Computed values

Formula, Space group, Case, Theory, Remark, Energy per atom referenced to the P3m1-ordered phase with 25% unlike pairs [meV/atom]
GeSiC2, P3m1, P3m1 order with 12% unlike pairs, PET-MAD-S 1.6 (machine-learned potential), -, 1.425
GaAlN2, "P3m1, #156", "P3m1-type order, 50% pairs of dissimilar atoms", LDA, doubtful: it includes the strain energy of another functional's geometry, 0.175